According to r²SCAN, an O atom (bonded to 3 Ga and 1 Zn; 2.94 Å from the defect) at an O vacancy holding one H (charge -1; as H on metal; the missing O was bonded to 2 Ga and 1 Zn; nearest metals Ga at 1.5 Å, Ga at 1.5 Å, Zn at 2.1 Å, Zn at 3.5 Å and Zn at 3.6 Å) in amorphous In-Ga-Zn oxide (In:Ga:Zn = 1:4:1) (remark: not checked against measurements; a learned potential made the glass; metals trap two of the electrons, and in HSE06 such forms are almost never as stable as charge +1; without the cell's charged background, about 0.2 eV higher per unit of positive charge; with the core hole its sign may differ) has an initial-state O 1s binding energy relative to the average for oxygen in the defect-free film of -0.54 eV and a defect-induced initial-state shift in the O 1s binding energy of the same atom of -0.41 eV.

At the HSE06 on r2SCAN geometries level, an O atom (bonded to 4 In at 2.10 to 2.30 Å) (the lower in coupling of 2 such) in amorphous In2O3 (defect-free, quenched sample 5) (remark: such values missed their lab check; a learned potential made the glass; the sign means little, as η is near 1) shows a ¹⁷O C_Q of -2.17 MHz.

At the r2SCAN+rVV10 level, tetragonal (P42/nmc) Hf0.5Zr0.5O2:Al,H with Al at a cation-site fraction of 6.25% and H at an anion-site fraction of 3.12% (fully relaxed Hf15Zr15Al2O62H2 supercell, one special quasi-random structure) (remark: the tetragonal cell is distorted, and is tetragonal only on average) shows a mean Bader charge on Al atoms of 2.59 e, a mean Bader charge on Hf atoms of 2.72 e, a mean Bader charge on Zr atoms of 2.69 e, a mean Bader charge on O atoms of -1.37 e and a mean Bader charge on H atoms of -0.62 e.

At the ωB97M-V/SMD//B3LYP-D4 level, the intermediate in the aqueous cleavage of the Ta-O bond of TaO(OH)2-OTaO(OH)2 (a cluster model of Ta2O5) by F⁻ (no further explicit waters, etchant at 1 mol/L, a path on which the metal first binds the new group; at this point: with the bond whole and a new group other than water on the metal) shows a WBI(Ta–O_leaving) of 0.64, a q_IAO(central Ta) of 1.97 e, an IAO partial charge of the leaving oxygen atom of -0.85 e and a Wiberg bond index (WBI) for the new Ta-F bond of 0.59.

At the HSE06 on r2SCAN geometries level, an O atom (bonded to 3 Ga; 2.67 Å from the defect) at an O vacancy with one H 2.8 Å away (charge -1; as H on metal; the missing O was bonded to 3 Ga; the metals nearest to the vacant site are Ga at 1.5 Å, Ga at 1.6 Å, Ga at 2.3 Å, Ga at 2.9 Å and Ga at 3.1 Å) in amorphous ternary oxide containing gallium and zinc in a mole ratio of 5 to 1 (remark: such values missed their lab check; a learned potential made the glass; metals trap two of the electrons) shows a ¹⁷O C_Q of 6.14 MHz.

According to HSE06 ΔSCF on r2SCAN geometries, a pair made of a N-for-O substitution and a Hf-for-Al substitution in rhombohedral perovskite lanthanum aluminum oxide (charge 0, atom: N with 1 Al at 1.86 Å, 1 Hf at 1.98 Å and 4 La at 2.51 to 2.91 Å, part of the defect) (remark: such values missed their lab check) has a N 1s BE shift referenced to the nitrogen-on-oxygen defect with charge -1 of 0.48 eV.

According to HSE06 ΔSCF on r2SCAN geometries, Si on Hf's site next to interstitial Cu in monoclinic HfO2 (P21/c) (charge +3, atom: Si with 5 O at 1.65 to 1.86 Å and 1 Cu at 2.55 Å, part of the defect) (remark: such values missed their lab check; the frozen core may make Si's shifts 10 to 20% too large) has a Si 2p BE shift referenced to the silicon-on-hafnium defect with charge 0 of 0.96 eV.

At the GGA-PBEsol level, diffusion of the interstitial F along the (114)[1-10] symmetric tilt grain boundary in C11b WSi2 (remark: not checked against measurements; some host atoms leave their sites in the lowest form) shows a migration energy along [1-10] of 1.58 eV, a migration energy along [22-1] of 1.59 eV, a migration barrier along the easiest direction, referenced to bulk of 1.29 eV and a migration barrier in the easiest direction minus the bulk's, plus the segregation energy of -2.01 eV.